DFT results

amorphous In-Ga-Zn-O (In:Ga:Zn = 2:2:1), In atom (bonded to 5 O; 2.74 Å from the defect) at interstitial H (charge +1; as a hydroxyl; nearest metals Ga at 2.5 Å, In at 2.7 Å, Ga at 2.8 Å, Zn at 2.8 Å and In at 2.9 Å); r²SCAN (remark: such values missed their lab check, which had only other elements; a learned potential made the glass; the sign means little, as η is near 1); ¹¹⁵In NMR quadrupolar coupling parameter C_Q 264 MHz; quadrupolar asymmetry 0.92
isolated Ca⁰–Ta⁰ atom pair, zero of energy at infinitely separated atoms, lowest electronic state obtained; scalar-relativistic r2SCAN (remark: not checked against measurements); potential energy of interaction with the atoms 0.7 Å apart 611.2 eV; potential energy of interaction with the atoms 0.8 Å apart 365.1 eV; potential energy of interaction with the atoms 0.9 Å apart 223.0 eV
gaseous BBrI2, name: bromodiiodoborane; ωB97M-V without VV10//ωB97X-D3(BJ); permanent electric dipole moment 0.09 D
non-crystalline InGaZnO₄, O atom (bonded to 2 Ga and 1 Zn; to 2 Ga and 2 Zn without the defect; 2.74 Å from the defect) at an O vacancy holding two H (charge 0; as two H on metals; the missing O was bonded to 1 In and 2 Ga; nearest metals Ga at 2.0 Å, Ga at 2.0 Å, In at 2.4 Å, Zn at 2.9 Å and Zn at 3.0 Å); r²SCAN (remark: not checked against measurements; a learned potential made the glass; with the core hole its sign may differ); O 1s binding energy shift without final-state effects, relative to the O average in the defect-free film -0.26 eV; O 1s binding energy shift in the initial-state approximation, relative to the same atom without the defect -0.16 eV
AlH2Cl adsorbed on Al/Ir-terminated IrAl(110); RPBE//rev-vdW-DF2 (remark: the same calculation in rev-vdW-DF2 missed its lab check; a bond is so stretched that an adsorbate may be little more than its pieces); binding energy to the surface (negative if bound) -3.09 eV; formation energy with Al(s), HCl(g) and H₂(g) as reference states -3.30 eV
O-vacancy defect with 2 added F near the interface of amorphous SiO₂ on amorphous InGaZnO₄, model 2, z = 0.5 Å into amorphous InGaZnO₄, with z = 0 at interface 1; HSE06 (remark: one site in one model); spin-only total magnetic moment of the supercell, charge state 0 0.00 μB
Al(CH₃)₃F* → Al(CH₃)₂F* + CH₃* on the Al-terminated γ-TiAl (110) surface; r2SCAN+rVV10//rev-vdW-DF2 (remark: this method puts whole depositions too far uphill; the slab's lower magnetic state isn't used); surface reaction energy ΔE, each adsorbate in its own cell -0.45 eV
the reaction Mo(PhEt)2* → Mo(cyclo[C(CHCH3)CHCHCHCHCH])(PhEt)* + H* on Mo(110) precovered with 4.6 CN per nm², 1.75 nm² cell, PhEt: ethylbenzene; harmonic transition-state theory on rev-vdW-DF2 (remark: this method missed its lab check on clean surfaces' barriers); log10 of the forward rate constant in s⁻¹ at 200 °C 8.6; log10 of the forward rate constant in s⁻¹ at 300 °C 9.3; log10 of the forward rate constant in s⁻¹ at 400 °C 9.9; log10 of the reverse reaction rate per site in s⁻¹ at unit coverages and 300 °C 4.7